First-principles data

[DFT (r2SCAN)] Tc4H3 in Fd-3m: attenuation length at a wavelength of 30.4 nm from time-dependent DFT = 20.2 nm, attenuation length at a wavelength of 58.4 nm from time-dependent DFT = 5.0 nm, R(30.4 nm) from TDDFT = 0.39 %, R(58.4 nm) from TDDFT = 33.0 %
[DFT (r2SCAN)] RuRh2Be in P4/mmm: attenuation length at a wavelength of 30.4 nm from time-dependent DFT = 15.1 nm, attenuation length at a wavelength of 58.4 nm from time-dependent DFT = 4.6 nm, R(30.4 nm) from TDDFT = 1.29 %, R(58.4 nm) from TDDFT = 25.1 %